Simulation summary

We ran HSE on interstitial H near the SiO2/4H-SiC interfaces on both polar faces (model 3) (4.7 Å into the 4H-SiC from interface 2, the C face, (000-1), of 4H-SiC against SiO2, bonded to 1 C at charge +1, bonded to 3 Si at charge -1) (remark: one site in one model; a metastable level; this method missed its lab check) and found that its thermodynamic charge-state transition energy (+1/0) measured from the valence band top of 4H-SiC is 2.37 eV, its thermodynamic charge-transition level ε(+1/0) below the conduction-band minimum of 4H-SiC is 0.76 eV, its (+1/0) charge transition level above the a-SiO2 VBM is 5.08 eV, its thermodynamic transition level (+1/0), energy below the conduction band minimum of amorphous SiO2 is 2.40 eV, its thermodynamic charge-state transition energy (0/-1) measured from the valence band top of 4H-SiC is 1.31 eV and its thermodynamic charge-transition level ε(0/-1) below the conduction-band minimum of 4H-SiC is 1.83 eV.